transition-state theory on RPBE//r²SCAN+rVV10 run on hydroxylated α-Al2O3(0001), with 15.3 bridging OH per nm², reaction O-H* + SiMeCl3 → O-SiMeCl2* + HCl (first ligand exchange), 1.37 nm² cell (remark: r2SCAN+rVV10 missed its lab check on barriers) finished: log10 of the reaction rate per free site (s⁻¹) from the gas phase at 1 Torr and 100 °C = -22.5, log10 of the reaction rate per free site (s⁻¹) from the gas phase at 1 Torr and 200 °C = -17.6, log10 of the reaction rate per free site (s⁻¹) from the gas phase at 1 Torr and 300 °C = -14.4, log10 of the reaction rate per free site (s⁻¹) from the gas phase at 1 Torr and 400 °C = -12.1
r²SCAN ΔSCF on r²SCAN+rVV10 geometries run on bare β-Ga2O3(010), surface Ga atom (bonded to 4 O; 0.3 Å below the adsorbate-free surface's top heavy atom) beside intact adsorbed hexafluoroacetylacetone (enol), coverage 0.73 per nm² (remark: its lab check passed, but had no case like this; the surface is metastable, as it has a lower form; at best metastable, as a reacted form is lower; a bond of the surface opens) finished: Ga 2p3/2 core-level shift with respect to the substrate line = 0.43 eV, Ga 2p3/2 CLS in the initial-state approximation, relative to the substrate peak = 0.44 eV, final-state relaxation term in BE(Ga 2p3/2) − BE(substrate Ga 2p3/2) = -0.01 eV
HSE06 (relaxed in HSE06) run on self-trapped holes (a peroxide at charge +2) in amorphous Ga-Zn oxide (Ga:Zn = 1:5), Fermi level set to the conduction-band minimum, against the perfect film (remark: a learned potential made the glass; not checked against measurements, and a related check on crystals missed) finished: site-to-site scatter (1σ) in formation energy at the VBM, charge +2 = 0.39 eV
optB88-vdW//rev-vdW-DF2 run on decomposition of WCl6* to WCl5* + Cl* over silicon-terminated tetragonal WSi2(112) with preadsorbed iodine (4.8 atoms/nm²), slab cell with a surface area of 1.24 nm² (remark: the same calculation in rev-vdW-DF2 missed its lab check on clean surfaces' barriers; the saddle has no imaginary mode on a rigid slab; the layer rearranges into a higher form than its reference, and a lower one may exist; it binds differently on the clean surface) finished: transition-state energy relative to that on the clean surface, both referenced to the gas phase = 2.03 eV
PBEsol on r²SCAN geometries run on an extra Rh atom in amorphous Al2SiO5, charge 0, mean over cells (remark: not checked against measurements; a learned potential made the glass) finished: energy barrier to migrate 10 Å from the most stable site = 1.65 eV
transition-state theory on r²SCAN+rVV10 run on amorphous Nb2O5, reaction Nb-O + H2 → Nb-H + H-O of one molecule with one Nb-O bond, at one 3.99 Å bond picked for a low transition state, with the attacked Nb bonded to 6 O, and the leaving O to 2 Nb at angles of 55° and 167° to the bond (remark: not checked against measurements; a learned potential made the glass; other bonds change too; may be several orders of magnitude too high; the search is unsure in glasses with a metal; reducing the cations instead may be far more favourable; the attacked bond doesn't fully break; no tunnelling or back reaction) finished: log10 of the rate constant in s⁻¹ from the pre-reaction complex at 25 °C = 2.4
LDA run on bilayer Al2Se3 in the α-In2Se3 structure, fourfold sides facing inward, on the sliding path from AcBbA BcCaB to AcBbA CaAbC stacking, stacking sequence read from the bottom up, capital letters denote anions (remark: not checked against measurements; the LDA lacks long-range dispersion) finished: interlayer binding energy = 8.23 meV/Å²
LDA run on Ca-doped t-HfO2 (P42/nmc) with 3.12% cation substitution, 1.56% charge-compensating and 3.12% uncompensated O vacancies per O site, zero stress, one Hf31CaO61 special quasirandom structure (SQS) (remark: not checked against measurements; the tetragonal cell is distorted, and is tetragonal only on average) finished: shortest axis of the pseudocubic unit cell = 5.014 Å, intermediate pseudocubic lattice parameter = 5.022 Å, max(apc, bpc, cpc) = 5.091 Å
r²SCAN+rVV10//rev-vdW-DF2 run on the reaction 6 Mo2N(s) + (CH3)2NNH2(g) → 2 Mo2C(s) + 8 MoN(s) + 4 H2(g) (remark: not checked against measurements) finished: electronic reaction energy ΔEr = -3.04 eV, free energy of reaction, ΔGr, at 200 °C and a partial pressure of 1 bar for each gas = -5.06 eV, free energy of reaction, ΔGr, at 300 °C and a partial pressure of 1 bar for each gas = -5.30 eV, free energy of reaction, ΔGr, at 400 °C and a partial pressure of 1 bar for each gas = -5.54 eV
PBEsol on r²SCAN geometries run on Rh interstitial in a-Ta4N5, relaxation started from the biggest holes in the network, averaged over sites (remark: the same calculation in r2SCAN missed its lab check; a learned potential made the glass; an estimate, as the glass settled further at some sites; the glass settled further at some sites; single hops understate the barrier to diffusion) finished: dissolution energy at the saddle point of the lowest-barrier hop, relative to bulk Rh = 1.42 eV
HSE06-D3(BJ)//r²SCAN+rVV10 run on α-cristobalite SiO2(101) at a hydroxyl coverage of 4.9 nm⁻² (one OH per silanol Si), reaction O-Zr(C5H5)(OH)2* + H2O → O-Zr(OH)3* + CpH (co-reactant's ligand exchange; following O-H* + ZrCp(NMe2)3 → O-Zr(C5H5)(NMe2)2* + HNMe2 and then O-Zr(C5H5)(NMe2)2* + H2O → O-Zr(C5H5)(NMe2)(OH)* + HNMe2 and then O-Zr(C5H5)(NMe2)(OH)* + H2O → O-Zr(C5H5)(OH)2* + HNMe2; the grafted Zr is bonded to one O of the surface), A_cell = 1.63 nm² (remark: r2SCAN+rVV10 missed its lab check on barriers; a higher saddle may lie on the way; a lower path may exist) finished: barrier height ΔE‡ referenced to the adsorbed reactant state = 1.19 eV, transition-state energy relative to the separated reactants = 0.49 eV, E(TS) − E(adsorbed products) = 0.60 eV, overall energy barrier including desorption (largest rise from any state to a subsequent one) = 1.19 eV
r2SCAN run on 4H-silicon carbide (P6_3mc), N–C defect pair (N_i–C_i), most stable geometry for each charge state (remark: not checked against measurements) finished: lowest eigenvalue of the elastic dipole tensor in charge state -1, with the Fermi level at the VBM (positive for lattice expansion) = 12.1 eV, middle eigenvalue of the elastic dipole tensor, charge state -1, EF at the valence band maximum (positive for lattice expansion) = 19.1 eV, highest principal component of the elastic dipole tensor, P_max (charge state -1, Fermi level at the valence band maximum, positive for expansion of the host) = 53.4 eV
HSE06 ΔSCF on r²SCAN geometries run on amorphous Ga-Zn mixed oxide with a molar Ga-to-Zn ratio of 5:1, Ga atom (with a share of the trapped electrons; neighbours O at 1.90, 1.90 and 2.05 Å; nearest metal Ga at 2.55 Å; 1.69 Å from the defect) at an O vacancy (charge 0; the missing O was bonded to 3 Ga; nearest metals Ga at 1.5 Å, Ga at 1.7 Å, Ga at 2.9 Å, Ga at 3.0 Å and Zn at 3.5 Å) (remark: not checked against measurements; a learned potential made the glass) finished: ΔBE(Ga 2p) relative to the Ga mean in the defect-free film = -0.56 eV
HSE06 run on cubic boron arsenide (F-43m), vacancy–Be defect pair (VB–BeB), most stable geometry for each charge state (remark: the spin is unsure; the pair may not be bound; not checked against measurements) finished: ε(-1/-2) − Ev = 1.06 eV, dε(-1/-2)/dP, referenced to the VBM = -3 meV/GPa, pressure derivative of the (-1/-2) level depth below the conduction-band minimum = -4 meV/GPa
harmonic transition-state theory on optB88-vdW//rev-vdW-DF2 run on Hf(HBr)(NH)Br3(a) → Hf(NH)Br3(a) + HBr(a), HfN(100), Hf/N termination (remark: the same calculation in rev-vdW-DF2 missed its lab check on barriers; freeing the products takes more than this barrier; only an estimate, as no saddle converged; a reactant or product has no intact minimum) finished: decadic logarithm of the forward rate coefficient in s⁻¹ at 200 °C = 9.7, decadic logarithm of the forward rate coefficient in s⁻¹ at 300 °C = 10.2, decadic logarithm of the forward rate coefficient in s⁻¹ at 400 °C = 10.6
HSE06 run on zinc-blende gallium(III) arsenide (F-43m), H–Sn defect pair (H_i–Sn_Ga), charge +1, spin 1/2, about C3v symmetry, nucleus: Ga with 4 As at 2.45 to 2.47 Å, 4.09 Å from the atom with the most spin, mean of 3 alike (remark: this charge is never the stable one; the isotropic part lacks core polarization) finished: gallium-69 hyperfine parameter along the principal axis of weakest coupling = 16.8 MHz, ⁶⁹Ga A-tensor eigenvalue of intermediate magnitude = 17.8 MHz, principal value of A(⁶⁹Ga) with the greatest magnitude = 34.4 MHz
binary-encounter-Bethe (BEB) theory on G0W0 levels//ωB97X-D3(BJ) run on gaseous B(tBu)Cl2, name: (tert-butyl)dichloroborane (remark: not checked against measurements) finished: total electron-impact ionization cross section at 12 eV = 0.169 Å², total electron-impact ionization cross section at 15 eV = 2.17 Å², total electron-impact ionization cross section at 20 eV = 6.91 Å², total electron-impact ionization cross section at 30 eV = 13.7 Å², total electron-impact ionization cross section at 50 eV = 19.1 Å², total electron-impact ionization cross section at 70 eV = 20.1 Å²
r²SCAN on HSE06 geometries run on monoclinic hafnia, Y–W defect pair (YHf–WHf), charge -1, spin 1, about C1 symmetry, nucleus: W with 7 O at 1.99 to 2.19 Å, part of the defect and with the most spin finished: Voronoi spin population of the atom = 1.458 electrons
PBEsol run on wurtzite-type GaN with magnesium substituted on 8.33% and tin on 8.33% of the cation sites, zero stress, single Ga40Mg4Sn4N48 SQS, homogeneous polarization switching via the nonpolar h-BN-like phase (remark: not checked against measurements) finished: activation barrier for ferroelectric switching = 383.8 meV per formula unit, energy of the polarization-reversed state with respect to the starting state, for a fixed dopant arrangement = 1.5 meV per formula unit, ferroelectric polarization Ps along c, half of the total reversal 2P_s = 129.3 μC cm⁻²
PBEsol run on monoclinic ZrO2 (P21/c) alloyed with Ca and Mo at 6.25% and 6.25% of the metal sites, respectively, zero stress, one Zr28Ca2Mo2O64 special quasirandom structure (SQS) (remark: not checked against measurements) finished: shortest axis of the pseudocubic unit cell = 5.129 Å, intermediate pseudocubic lattice parameter = 5.216 Å, max(apc, bpc, cpc) = 5.290 Å
LDA run on single layer of SnS-type PbGeSSe with Ge and Se in the upper sublayer and Pb and S in the lower sublayer, in a form that is relaxed from a start with the two planes slid opposite ways, and the metals close together between the chalcogens, on the polar form's lattice (remark: not checked against measurements) finished: total energy minus that of the polar form = 417.97 meV per 4-atom cell
r²SCAN+rVV10 run on bulk solid phase of LiF (Fm-3m), etch reaction LiF(s) + NH3(g) → Li(NH2)(g) + HF(g) finished: overall reaction energy per atom removed = 4.67 eV
transition-state theory with Eckart tunneling on ωB97M-V//ωB97X-D3(BJ) run on gas-phase abstraction Si(CH3)3(N(CH3)2) + NH2 → Si(CH2)(CH3)2(N(CH3)2) + NH3 finished: log10 P_rxn (per collision, T = 100 °C, high-pressure limit) = -8.1, log10 P_rxn (per collision, T = 200 °C, high-pressure limit) = -7.5, log10 P_rxn (per collision, T = 300 °C, high-pressure limit) = -7.0, log10 P_rxn (per collision, T = 400 °C, high-pressure limit) = -6.7
PBEsol ΔSCF on r²SCAN geometries run on m-zirconium dioxide, Ca–Al defect pair (CaZr–AlZr), charge -3, atom: Al with 6 O at 1.83 to 2.12 Å, part of the defect (remark: such values missed their lab check, which had only other elements) finished: ΔEB(Al 2p) relative to Al_Zr (q = -1) = -0.57 eV